DFT results

Within r²SCAN+rVV10, Ba3 Sn1 Te4 (P4/mmm, no. 123) is found to have an elastic stiffness constant C$_{11}$ of 59.8 GPa, an elastic stiffness constant C$_{12}$ of 35.2 GPa, an elastic stiffness constant C$_{13}$ of 8.6 GPa, an elastic stiffness constant C$_{33}$ of 85.3 GPa, an elastic stiffness constant C$_{44}$ of 10.0 GPa and an elastic stiffness constant C$_{66}$ of 39.7 GPa.

cotunnite-type lead dibromide (Pnma, no. 62) was studied in r²SCAN+rVV10, where its elastic stiffness constant C$_{11}$ equals 38.7 GPa, its elastic stiffness constant C$_{12}$ equals 25.8 GPa, its elastic stiffness constant C$_{13}$ equals 15.1 GPa, its elastic stiffness constant C$_{22}$ equals 43.5 GPa, its elastic stiffness constant C$_{23}$ equals 22.0 GPa and its elastic stiffness constant C$_{33}$ equals 38.8 GPa.

Cu1 Ga6 Rh5 (Immm, no. 71) was studied in DFT-r2SCAN, where its elastic stiffness constant C$_{11}$ equals 291 GPa, its elastic stiffness constant C$_{12}$ equals 159 GPa, its elastic stiffness constant C$_{13}$ equals 129 GPa, its elastic stiffness constant C$_{22}$ equals 269 GPa, its elastic stiffness constant C$_{23}$ equals 152 GPa and its elastic stiffness constant C$_{33}$ equals 278 GPa.

Within DFT-r2SCAN, Ga2 O7 Ti2 (P2$_{1}$/c, no. 14) is found to have an elastic stiffness constant C$_{44}$ of 27.3 GPa, an elastic stiffness constant C$_{55}$ of 33.1 GPa, an elastic stiffness constant C$_{66}$ of 20.5 GPa, an elastic stiffness constant C$_{15}$ of 28.9 GPa, an elastic stiffness constant C$_{25}$ of 32.7 GPa and an elastic stiffness constant C$_{35}$ of 26.2 GPa.

Au2 Ca2 Ga3 (C2/m, no. 12) was studied in DFT-r2SCAN, where its elastic stiffness constant C$_{46}$ equals -2.3 GPa.

Al3 Ca2 Ga1 Ir2 (Cm, no. 8) was studied in DFT-r2SCAN, where its elastic stiffness constant C$_{46}$ equals 2.9 GPa.

Within DFT-r2SCAN, Bi1 P1 Sc2 Y2 (I4mm, no. 107) is found to have an elastic stiffness constant C$_{11}$ of 121 GPa, an elastic stiffness constant C$_{12}$ of 49.8 GPa, an elastic stiffness constant C$_{13}$ of 48.9 GPa, an elastic stiffness constant C$_{33}$ of 138 GPa, an elastic stiffness constant C$_{44}$ of 48.2 GPa and an elastic stiffness constant C$_{66}$ of 69.4 GPa.

Within DFT-r2SCAN, BiGaRuO6 (P42nm) is found to have an elastic stiffness constant C$_{11}$ of 216 GPa, an elastic stiffness constant C$_{12}$ of 147 GPa, an elastic stiffness constant C$_{13}$ of 128 GPa, an elastic stiffness constant C$_{33}$ of 429 GPa, an elastic stiffness constant C$_{44}$ of 92.8 GPa and an elastic stiffness constant C$_{66}$ of 177 GPa.

C3 Mo2 Zr2 (C2/m, no. 12) was studied in DFT-r2SCAN, where its elastic stiffness constant C$_{46}$ equals -15.9 GPa.

Ag4 Sn1 (I4/m, no. 87) was studied in DFT-r2SCAN, where its elastic stiffness constant C$_{16}$ equals -14.8 GPa.

Within DFT-r2SCAN, La3IrGa (P-1) is found to have an elastic stiffness constant C$_{24}$ of -0.4 GPa, an elastic stiffness constant C$_{25}$ of -4.6 GPa, an elastic stiffness constant C$_{26}$ of 4.2 GPa, an elastic stiffness constant C$_{34}$ of -1.2 GPa, an elastic stiffness constant C$_{35}$ of -3.1 GPa and an elastic stiffness constant C$_{36}$ of 2.9 GPa.

Within r²SCAN+U, Fe7 Mn1 O32 P8 (Pm, no. 6) is found to have an elastic stiffness constant C$_{11}$ of 129 GPa, an elastic stiffness constant C$_{12}$ of 7.4 GPa, an elastic stiffness constant C$_{13}$ of 41.9 GPa, an elastic stiffness constant C$_{22}$ of 151 GPa, an elastic stiffness constant C$_{23}$ of 2.6 GPa and an elastic stiffness constant C$_{33}$ of 157 GPa.